Within DFT-PBEsol, Ga5 N4 P1 (space group R3m, No. 160) is found to have a density of states within about 0.2 eV of the Fermi level of 0.063 states/eV per atom.
Within DFT-PBEsol, Ge4 Pd1 Pt3 Zr4 (space group Pm, No. 6) is found to have a formation energy of -1.04 eV per atom.
tellurium tetraiodide (space group I4$_1$/amd, No. 141) was studied in rev-vdW-DF2, where its electron effective mass equals 1.05 electron masses.
Cu1 Ni3 Pt4 (space group P4/mmm, No. 123) (+3% uniaxial deformation along [001]) was studied in DFT-PBEsol, where its magnetic moment equals 0.40 μB per atom.
Ir7 Zn1 (space group Fm$\bar{3}$m, No. 225) was studied in DFT-PBEsol, where its volume equals 14.0 Å³ per atom.
Within DFT-r2SCAN, Bi3 Sc4 Se1 (space group Cmmm, No. 65) (ordering with Immm symmetry, 42% of pairs unlike) is found to have a volume of 25.5 Å³ per atom.
Within DFT-PBEsol, Hf1 O8 Ta1 Ti2 (space group C2/m, No. 12) (biaxial ε$_∥$ = +3%, (001) plane) is found to have a volume of 11.5 Å³ per atom.
Ba2 Bi1 Cu4 Sn3 (space group P$\bar{4}$m2, No. 115) was studied in OFR2 (remark: doubtful), where its density of states within about 0.2 eV of the Fermi level equals 0.542 states/eV per atom.
Within DFT-HSE06, Hf2 Ni2 P4 Pd2 Ti1 (space group Pm, No. 6) (P = 8 GPa) is found to have a computed band gap of 0.00 eV.
Within DFT-r2SCAN, Hg2 Mg2 S3 Te1 (space group R3m, No. 160) is found to have a volume of 26.9 Å³ per atom.
Within MACE-MPA-0 (machine-learned potential), Au3 Bi1 Ga1 Sb1 (space group P2$_1$/m, No. 11) is found to have a bulk modulus of 57 GPa.
Within MVS, C₁₂H₁₂Br₂Cl₂AuN₂ (space group P-1, #2) (remark: doubtful: the cells may be in different spin or electronic states, so their differences needn't come from the stated change) is found to have a computed band gap of 0.00 eV.
Within DFT-r2SCAN, C3 Ge2 Si2 Sn1 (space group P1, No. 1) (biaxial ε$_∥$ = +2.4%, (001) plane) is found to have an energy relative to the unstrained cell of 12.87 meV/atom and a mean in-plane stress, positive in tension of 5.886 GPa.
Within DFT-PBEsol, Br2 Na1 O4 P3 (space group Amm2, No. 38) is found to have a formation energy of -1.07 eV per atom.
Within rVV10, bromoform (CHBr$_3$) (space group P6$_3$, No. 173) is found to have a lowest optical phonon at the zone centre (negative if imaginary) of 36.20 cm⁻¹.
Au2 In2 Sb1 (space group P3m1, No. 156) was studied in revTPSS, where its density of states within about 0.2 eV of the Fermi level equals 0.402 states/eV per atom.